Calculated properties

With HSE06, we obtain for Rb2HOBr in P21/m (-1% uniaxial strain along [001]) a calculated direct band gap of 5.016 eV. Calculations on orthorhombic BeCdSeTe in Pmm2 (+0.5% biaxial strain parallel to (100)) with r2SCAN+D3(BJ) yield a calculated direct band gap of 1.425 eV. Calculations on monoclinic Sb2S3 (diantimony trisulfide) in P21/c (-1.6% biaxial strain parallel to (010)) with HSE06+D3(BJ) yield a calculated direct band gap of 2.231 eV. In the lab, unstrained Sb2S3 (Pnma) shows a smallest direct gap of 1.72 eV (single crystal, direct, optical absorption). Calculations on orthorhombic ordered Sc0.25Al0.75N in Amm2 (under 20 GPa) with HSE06 yield a calculated direct band gap of 4.544 eV. Calculations on cubic ScAlF6 in Fm-3m with DD-r2SCANH yield a calculated direct band gap of 13.85 eV. With DD-r2SCANH+SOC, we obtain for monoclinic GaNbO4 (gallium orthoniobate) in C2/m (+3% biaxial strain parallel to (010)) a calculated direct band gap of 6.553 eV. With TPSSh, we obtain for orthorhombic Pb2ZnS3 in Cmcm a calculated direct band gap of 1.796 eV. Calculations on ZnTeO4 in P2/c with mBJ yield a calculated direct band gap of 2.791 eV. With HSE06, we obtain for NaMgAs in P-6m2 a calculated direct band gap of 1.148 eV. With HSE06, we obtain for tetragonal ZnIn2SnN4 in I-42m a calculated direct band gap of 0.849 eV. Calculations on monoclinic KAgZn3O4 in Cm (+0.8% biaxial strain parallel to (010)) with DD-r2SCANH yield a calculated direct band gap of 2.414 eV. With GLLB-SC, we obtain for rhombohedral CdZnSeTe in R3m (-0.8% biaxial strain parallel to (10-10)) a calculated direct band gap of 1.386 eV. With MS2, we obtain for MgIn2Se4 in P-42m a calculated direct band gap of 1.592 eV. Calculations on cubic Mg2HfO4 in Fd-3m (under 16 GPa) with DD-PBE0 yield a calculated direct band gap of 7.875 eV. Calculations on white elemental phosphorus in P-1 (under 1.5 GPa) with DD-r2SCANH yield a calculated direct band gap of 3.719 eV. As measured, P (fibrous red phosphorus, P-1) at ambient pressure has a band gap of 1.9 eV. Calculations on cubic strontium dichloride with HISS+SOC yield a calculated direct band gap of 7.444 eV. Experimentally, it has a band gap of 7.5 eV. With GW (G0W0@r2SCAN), we obtain for monoclinic Mg3Zn2STe4 in Cm a calculated direct band gap of 3.099 eV. With evGW0@r2SCAN, we obtain for rhombohedral Na7BiO6 in R3 a calculated direct band gap of 3.585 eV. Calculations on tetragonal Be2AgGaSe4 in I-42m with HSE06 yield a calculated direct band gap of 2.653 eV. Calculations on monoclinic BF2 in P21/c (under 2 GPa) with HSE06+D3 (remark: doubtful: it relaxed to a cell whose proportions differ from the given one's by over 8%) yield a calculated direct band gap of 6.903 eV. Calculations on monoclinic Al3BNP3 in Cm (under 2 GPa) with DD-r2SCANH yield a calculated direct band gap of 1.134 eV. Calculations on monoclinic Fr2Tl2I3Br in Pm ([001] axis strained by +2%, remaining dimensions unchanged) with HSE06 yield a calculated direct band gap of 3.863 eV. With HISS+SOC, we obtain for orthorhombic CsRbAu2F8 in Imm2 a calculated direct band gap of 5.989 eV. With rSCAN, we obtain for tetragonal NaTaF6 (sodium hexafluorotantalate) in P42/mcm a calculated direct band gap of 6.818 eV.